Within DFT-r2SCAN, β-PbO2 (space group P42/mnm) (+1.5% uniaxial strain along [100], other dimensions held) is found to have a total energy per atom referenced to zero strain of 1.499 meV atom⁻¹ and an axial stress under uniaxial loading (tensile positive) of 2.253 GPa.
Within revTPSS, Al4P3As (space group P-4m2) (-0.8% uniaxial deformation along [100]) is found to have a total energy per atom referenced to zero strain of 0.525 meV atom⁻¹ and an axial stress under uniaxial loading (tensile positive) of -0.981 GPa.
TlGaSSe (space group C2/m) (-1.5% uniaxial deformation along [100]) was studied in rVV10, where its total energy per atom referenced to zero strain equals 0.636 meV atom⁻¹ and its axial stress under uniaxial loading (tensile positive) equals -0.510 GPa.
Within PET-OMat-S (machine-learned potential), cubic barium difluoride (+1.6% (110) biaxial strain) is found to have a total energy per atom referenced to zero strain of 2.909 meV atom⁻¹ and a half-trace of the in-plane stress tensor (compression negative) of 1.393 GPa.
Within r²SCAN+D3(BJ)-ATM, Cs2AgBiCl6 double perovskite (space group Fm-3m) (-2.4% biaxial strain in the (001) plane, other dimensions held) is found to have a total energy per atom referenced to zero strain of 8.836 meV atom⁻¹ and a half-trace of the in-plane stress tensor (compression negative) of -2.056 GPa.
Within MACE-MPA-0 (machine-learned potential), WAlS4 (space group Cmmm) (+1.8% shear strain between [100] and [001]) is found to have a total energy per atom referenced to zero strain of 1.070 meV atom⁻¹ and a shearing stress of 0.993 GPa.
Within DFT-PBEsol, Mg2HgZn2Se5 (space group R3m) (+3% uniaxial deformation along [11-20]) is found to have a total energy per atom referenced to zero strain of 3.477 meV atom⁻¹ and an axial stress under uniaxial loading (tensile positive) of 1.461 GPa.
InAlS3 (space group R3m) (+1.5% biaxial strain in the (0001) plane) was studied in DFT (LDA), where its total energy per atom referenced to zero strain equals 3.662 meV atom⁻¹ and its half-trace of the in-plane stress tensor (compression negative) equals 1.872 GPa.
HfSn2PtS8 (space group C2/m) (-3% (100) biaxial strain) was studied in DFT-r2SCAN, where its total energy per atom referenced to zero strain equals 10.79 meV atom⁻¹ and its half-trace of the in-plane stress tensor (compression negative) equals -2.713 GPa.
InGa5Sb6 (space group R3) (+2% biaxial strain in the (0001) plane) was studied in DFT (LDA), where its total energy per atom referenced to zero strain equals 8.470 meV atom⁻¹ and its half-trace of the in-plane stress tensor (compression negative) equals 2.263 GPa.
Ag2PtF6 (space group R-3) (under +1.5% shear between [1-100] and [0001]) was studied in DFT (LDA) (remark: doubtful: it relaxed to a cell whose proportions differ from the given one's by over 8%), where its total energy per atom referenced to zero strain equals 0.127 meV atom⁻¹ and its shearing stress equals 0.218 GPa.
Within PET-OMat-S (machine-learned potential), Al2BP3 (space group I-4m2) (under +2.25% shear between [001] and [110]) is found to have a total energy per atom referenced to zero strain of 1.998 meV atom⁻¹ and a shearing stress of 1.579 GPa.
BaMgB2O5 (space group C2) (+1% (100) biaxial strain) was studied in DFT-PBEsol, where its total energy per atom referenced to zero strain equals 0.834 meV atom⁻¹ and its half-trace of the in-plane stress tensor (compression negative) equals 1.023 GPa.
MgHgZn2S4 (space group R3m) (-2.4% biaxial strain in the (0001) plane) was studied in DFT-PBEsol, where its total energy per atom referenced to zero strain equals 9.072 meV atom⁻¹ and its half-trace of the in-plane stress tensor (compression negative) equals -2.872 GPa.
Within rSCAN, CsAcF4 (space group P4/mmm) (+3% uniaxial deformation along [001]) is found to have a total energy per atom referenced to zero strain of 3.294 meV atom⁻¹ and an axial stress under uniaxial loading (tensile positive) of 1.956 GPa.
InGaSSe (space group Cm) (-2.25% (001) biaxial strain) was studied in rev-vdW-DF2, where its total energy per atom referenced to zero strain equals 5.013 meV atom⁻¹ and its half-trace of the in-plane stress tensor (compression negative) equals -1.532 GPa.